Calculated properties

formula  case  theory  force on the SiF3 group directed back towards the surface at 16.3 fs [eV/Å]  force on the SiF3 group directed back towards the surface at 35.8 fs [eV/Å]  force on the SiF3 group directed back towards the surface at 58.3 fs [eV/Å]  force on the SiF3 group directed back towards the surface at 91.3 fs [eV/Å]  force on the SiF3 group directed back towards the surface at 151.3 fs [eV/Å]
Si(111), with one H on each top Si atom, then modified (added HF: 3.5 per nm²)  recoil ejection of SiF3 from the surface, kick along the outward normal to the group SiF3 as a whole, which has 1 Si-Si bond to the surface and whose Si lies 0.93 Å below the highest atom, 1.15 nm² cell at 0 K, one trajectory after a recoil of 4.498 eV  r2SCAN molecular dynamics  2.12  2.23  2.16  1.62  0.35